Computed values

## Cu5Zn2Al [I4/mmm], (100) surface, 7.4 Å film
PBEsol results
remark: doubtful
density of states within about 0.2 eV of the Fermi level: 0.401 states/eV per atom

## HfN4Ti2Zr [R-3m], (11-20) face, slab thickness = 6.2 Å
r2SCAN results
density of states within about 0.2 eV of the Fermi level: 0.539 states/eV per atom

## Au4MgTi [Cmmm], (010) face, slab thickness = 8.6 Å
WC results
density of states within about 0.2 eV of the Fermi level: 0.886 states/eV per atom

## Sc5RhAu4 [P4/mmm], (110) surface, 7.0 Å film
PBEsol results
density of states within about 0.2 eV of the Fermi level: 0.886 states/eV per atom

## AuTa3 [P4/mmm], (110) face, slab thickness = 9.5 Å
HSE03 results
remark: doubtful
density of states within about 0.2 eV of the Fermi level: 0.761 states/eV per atom

## Au2Ta3 [I4/mmm]
HSE03 results
density of states within about 0.2 eV of the Fermi level: 0.506 states/eV per atom

## AgAl3 [P4/nmm], (001) surface, 15.8 Å film
r2SCAN results
density of states within about 0.2 eV of the Fermi level: 0.346 states/eV per atom

## MoSi2-type AlAu2 [I4/mmm], (100) face, slab thickness = 11.7 Å
r2SCAN+SOC results
density of states within about 0.2 eV of the Fermi level: 0.241 states/eV per atom

## Hf2ZrIn3 [Cmmm]
r2SCAN+SOC results
density of states within about 0.2 eV of the Fermi level: 0.565 states/eV per atom

## ordered Hf0.75Ti0.25Te2 [R-3m], isolated sheet, 3 monolayers
r2SCAN results
remark: doubtful
density of states within about 0.2 eV of the Fermi level: 0.205 states/eV per atom

## SnTiZr, slab model of the (001) surface, ~8 Å thick, indexed on the ordered crystal's axes
WC results
density of states within about 0.2 eV of the Fermi level: 1.316 states/eV per atom
spin polarisation near the Fermi level: -14.08 %
largest spin moment on one atom: 0.427 μB

## NbSeSi [P4/nmm], isolated sheet, 1 monolayer
r2SCAN results
density of states within about 0.2 eV of the Fermi level: 0.365 states/eV per atom